We ran r²SCAN on an In atom (bonded to 6 O; to 5 O without the defect; 2.67 Å from the defect) at an O vacancy holding two H (charge +2; as one H on metal and a hydroxyl; the missing O was bonded to 1 In, 1 Ga and 1 Zn; nearest metals Ga at 1.6 Å, Zn at 2.0 Å, Zn at 3.0 Å, In at 3.0 Å and In at 3.6 Å) in a-InGaZnO₄ (low density, 5.24 g/cc) (remark: such values missed their lab check, which had only other elements; a learned potential made the glass; the sign means little, as η is near 1) and found that its ¹¹⁵In quadrupolar coupling constant C_Q is 181 MHz and its ηQ is 0.94.